[DFT-PBEsol] interstitial F in a TiN(001)/m-HfO2(010)/TiN(001) stack with an excess of 3.7 O per nm², 2.6 Å from the electrode's outer plane at interface 1, 9.4×10¹³ per cm² (remark: one site in one model): change in the electrode's Bader electron count caused by the defect = -0.36, charge state of the F atom by Bader charge partitioning = -0.74 e
[hybrid DFT (HSE06)] N on O's site in a stack of monoclinic ZrO2(010) between TiN(001) electrodes, 3.4 Å from the electrode's outer plane at interface 1, in the monoclinic ZrO2, at a site bonded to 1 Ti + 2 Zr, 9.2×10¹³ per cm² (remark: one site in one model; the defect moves or rebonds away from this site): change in the electrode's Bader electron count caused by the defect = -0.34, charge state of the N atom by Bader charge partitioning = -1.71 e
[hybrid DFT (HSE06)] Ti in place of Hf in the TiN(111)/Hf0.5Zr0.5O2 (orthorhombic)/TiN(111) heterostructure with a surplus of 5.6 O per nm², 3.0 Å from the electrode's outer plane at interface 1, in the orthorhombic Hf0.5Zr0.5O2, at a site bonded to 7 O, 6.3×10¹³ per cm² (remark: one site in one model; includes a false magnetism of the electrode): change in the electrode's Bader electron count caused by the defect = -0.47, charge state of the Ti atom by Bader charge partitioning = 1.86 e
[hybrid DFT (HSE06)] Al on Hf's site in a stack of monoclinic HfO2(010) between Pt(111) electrodes, 3.1 Å from the electrode's outer plane at interface 1, in the monoclinic HfO2, at a site bonded to 7 O, 9.4×10¹³ per cm² (remark: one site in one model; the defect moves or rebonds away from this site; run without spin): change in the electrode's Bader electron count caused by the defect = -0.48, charge state of the Al atom by Bader charge partitioning = 2.58 e
[hybrid DFT (HSE06)] N_O in a-Al2O3 between molybdenum electrodes with (110) surfaces, 1.1 Å from the electrode's outer plane at interface 1, at a site bonded to 1 Al + 3 Mo, 8.9×10¹³ per cm² (remark: one site in one model): change in the electrode's Bader electron count caused by the defect = -0.25, charge state of the N atom by Bader charge partitioning = -1.62 e
[hybrid DFT (HSE06)] H on O's site in a stack of monoclinic HfO2(010) between W(110) electrodes, 1.5 Å from the electrode's outer plane at interface 1, at a site bonded to 1 Hf + 2 W, 9.4×10¹³ per cm² (remark: one site in one model; includes another atom's leaving its site): change in the electrode's Bader electron count caused by the defect = 0.47, charge state of the H atom by Bader charge partitioning = -0.57 e
[hybrid DFT (HSE06)] La on Al's site in a stack of amorphous Al2O3 between TiN(001) electrodes with 5.2 more O per nm², 3.6 Å from the electrode's outer plane at interface 1, in the amorphous Al2O3, at a site bonded to 1 N + 5 O, 8.6×10¹³ per cm² (remark: one site in one model; the defect moves or rebonds away from this site): change in the electrode's Bader electron count caused by the defect = -0.15, charge state of the La atom by Bader charge partitioning = 2.27 e
[LAK] W on Al's site in a stack of amorphous Al2O3 between W(110) electrodes with 6.2 more O per nm², 2.4 Å from the electrode's outer plane at interface 1, at a site bonded to 4 O, 8.8×10¹³ per cm² (remark: one site in one model; includes another atom's leaving its site): change in the electrode's Bader electron count caused by the defect = 0.39, charge state of the W atom by Bader charge partitioning = 1.99 e
[DFT-PBEsol] interstitial H in a W(001)/orthorhombic Hf0.5Zr0.5O2/W(001) stack, 1.4 Å from the electrode's outer plane at interface 1, 7.5×10¹³ per cm² (remark: one site in one model): change in the electrode's Bader electron count caused by the defect = -0.35, charge state of the H atom by Bader charge partitioning = -0.55 e
[hybrid DFT (HSE06)] Ti on Hf's site in a stack of amorphous HfO2 and amorphous SiO2 between TiN(001) electrodes with 1.7 more O per nm², 2.1 Å from the electrode's outer plane at interface 1 (with the amorphous HfO2), at a site bonded to 1 N + 6 O, 8.6×10¹³ per cm² (remark: one site in one model): change in the electrode's Bader electron count caused by the defect = -0.19, charge state of the Ti atom by Bader charge partitioning = 2.21 e
[DFT (r2SCAN)] O interstitial in a stack of amorphous Al2O3 between two TaN(001) electrodes, 1.9 Å from the electrode's outer plane at interface 1, 8.0×10¹³ per cm² (remark: one site in one model): change in the electrode's Bader electron count caused by the defect = -1.20, O–Al bond length, the shortest bond of the O atom = 1.82 Å, charge state of the O atom by Bader charge partitioning = -1.56 e
[hybrid DFT (HSE06)] Mg-substituted Si site in an a-SiO2 stack with Mo(110) electrodes on both sides and 1.8 more O per square nanometre, 3.2 Å from the electrode's outer plane at interface 1, in the amorphous SiO2, at a site bonded to 4 O, 8.9×10¹³ per cm² (remark: one site in one model; includes another atom's leaving its site): change in the electrode's Bader electron count caused by the defect = -1.22, charge state of the Mg atom by Bader charge partitioning = 1.76 e
[LAK] C on O's site in a stack of amorphous Al2O3 between Ru(0001) electrodes, 1.3 Å from the electrode's outer plane at interface 1, at a site bonded to 2 Al + 1 Ru, 10.5×10¹³ per cm² (remark: one site in one model; the defect moves or rebonds away from this site): change in the electrode's Bader electron count caused by the defect = 0.37, charge state of the C atom by Bader charge partitioning = -1.17 e
[DFT-PBEsol] Si replacing Hf in the TaN(001) / a-HfO2 / TaN(001) stack with 4.8 O atoms per nm² in excess, 3.0 Å from the electrode's outer plane at interface 1, at a site bonded to 1 N + 6 O, 8.0×10¹³ per cm² (remark: one site in one model): change in the electrode's Bader electron count caused by the defect = -0.07, charge state of the Si atom by Bader charge partitioning = 3.21 e